First-principles data

- bare Si(100), with buckled dimers (p(2×2)), surface Si atom (bonded to 3 Si, and to Hf of the adsorbate; 0.3 Å below the adsorbate-free surface's top heavy atom) beside the adsorbed product of the step Hf(NEtMe)4 → Hf(NEtMe)3* + NEtMe*, coverage 0.85 per nm²: PBEsol ΔSCF on r²SCAN+rVV10 geometries (remark: its lab check passed, but had no case like this; the product may have lower forms) core-level Si 2p3/2 binding energy (from the vacuum level of the adsorbate-free surface, calibrated to one measured line) 104.11 eV, core-level Si 2p3/2 binding-energy shift (relative to the substrate's own line) -0.23 eV
- clean (0001) face of Al$_{2}$O$_{3}$ in the alpha phase, Si atom (in CH3Cl2Si; bonded to C and 2 Cl, and to O of the surface) of reacted SiMeCl3 (split into CH3Cl2Si (on Al and O) and Cl (on Al)), coverage 0.73 per nm²: r²SCAN ΔSCF on r²SCAN+rVV10 geometries (remark: its lab check passed, but had no case like this; other products may be lower) core-level Si 2p3/2 binding energy (from the vacuum level of the adsorbate-free surface, calibrated to one measured line) 108.05 eV
- clean NiSi(010) (Pnma setting, b the shortest axis), surface Si atom (bonded to 4 Ni and Si, and to C of the adsorbate; 0.1 Å above the adsorbate-free surface's top heavy atom; one of 2 alike) beside reacted RuCp2 (rearranged), coverage 0.89 per nm²: PBEsol ΔSCF on r²SCAN+rVV10 geometries (remark: its lab check passed, but had no case like this; the thin slab distorts; the surface is metastable, as it has a lower form; other products may be lower) core-level Si 2p3/2 binding energy (from the Fermi level, calibrated to one measured line) 99.49 eV, core-level Si 2p3/2 binding-energy shift (relative to the substrate's own line) -0.28 eV
- α-quartz SiO2(0001) with 9.7 F per nm², surface Si atom (bonded to 4 O; 3.0 Å below the surface's top heavy atom; one of 7 alike): HSE06 ΔSCF on r²SCAN+rVV10 geometries (remark: its lab check passed, but had no case like this) core-level Si 2p3/2 binding energy (from the vacuum level, calibrated to one measured line) 109.88 eV, core-level Si 2p3/2 binding-energy shift (relative to the substrate's own line) 0.12 eV
- (111)-oriented CoSi$_{2}$ with a bare surface ending in the atomic planes Si, Co, Si, surface Si atom (bonded to 3 Co and 2 Si, and to 2 O of the adsorbate; 0.1 Å above the adsorbate-free surface's top heavy atom) beside intact adsorbed O3, coverage 0.91 per nm²: RPBE ΔSCF on r²SCAN+rVV10 geometries (remark: its lab check passed, but had no case like this; at best metastable, as a reacted form is lower) core-level Si 2p3/2 binding energy (from the Fermi level, calibrated to one measured line) 100.37 eV, core-level Si 2p3/2 binding-energy shift (relative to the substrate's own line) 0.88 eV
- hydroxylated m-HfO$_{2}$($\bar{1}$11) slab with 2.3 singly coordinated and 2.3 bridge-bonded OH groups per nm² of surface, Si atom (bonded to 3 Cl and Si, and to 2 O of the surface) of intact adsorbed Si2Cl6, coverage 0.76 per nm²: PBEsol ΔSCF on r²SCAN+rVV10 geometries (remark: its lab check passed, but had no case like this; partly dissociated, with a bond stretched by over 18%; at best metastable, as a reacted form is lower) core-level Si 2p3/2 binding energy (from the vacuum level of the adsorbate-free surface, calibrated to one measured line) 107.08 eV
- clean (001)-oriented C54 TiSi$_{2}$ surface, surface Si atom (bonded to 2 Si and 4 Ti, and to Si of the adsorbate; level with the adsorbate-free surface's top heavy atom) beside intact adsorbed Si2H6, coverage 0.64 per nm²: PBEsol ΔSCF on r²SCAN+rVV10 geometries (remark: its lab check passed, but had no case like this; the thin slab distorts; the surface is metastable, as it has a lower form; partly dissociated, with a bond stretched by over 18%; at best metastable, as a reacted form is lower) core-level Si 2p3/2 binding energy (from the Fermi level, calibrated to one measured line) 99.23 eV, core-level Si 2p3/2 binding-energy shift (relative to the substrate's own line) 0.08 eV
- amorphous Si$_{3}$N$_{4}$ with NH$_{2}$ and NH surface densities of 4.3 and 4.3 nm⁻², respectively, surface Si atom (bonded to 3 N, and to F of the adsorbate; 2.3 Å below the adsorbate-free surface's top heavy atom) beside reacted SiF4 (split into F3Si (on N) and F (on Si)), coverage 0.86 per nm²: HSE06 ΔSCF on r²SCAN+rVV10 geometries (remark: its lab check passed, but had no case like this; one small patch, and a learned potential made the glass; the surface is metastable, as it has a lower form; other products may be lower) core-level Si 2p3/2 binding energy (from the vacuum level of the adsorbate-free surface, calibrated to one measured line) 105.66 eV, core-level Si 2p3/2 binding-energy shift (relative to the substrate's own line) 0.40 eV
- O(2×2)/Ru(0001) surface with hcp-site O at 1/4 ML coverage, Si atom (in Cl4Si2; bonded to 2 Cl and Si, and to 2 Ru of the surface) of reacted Si2Cl6 (split into Cl4Si2 (on O and Ru) and 2 × Cl (on Ru)), coverage 0.99 per nm²: r²SCAN ΔSCF on r²SCAN+rVV10 geometries (remark: its lab check passed, but had no case like this; other products may be lower) core-level Si 2p3/2 binding energy (from the Fermi level, calibrated to one measured line) 100.59 eV